r2SCAN run on beta-Si3N4 [P63/m, hexagonal], rhodium interstitial, charge state -1 finished: Bader charge of N (mean over 2 atoms 3.0 Å from the defect's centre) = -2.32 e, Bader charge of Si (mean over 2 atoms 3.0 Å from the defect's centre) = 3.07 e, Bader charge of Si (one atom 3.1 Å from the defect's centre) = 3.08 e, Bader charge of Si (mean over 2 atoms 3.9 Å from the defect's centre) = 3.08 e, Bader charge of N (one atom 4.2 Å from the defect's centre) = -2.30 e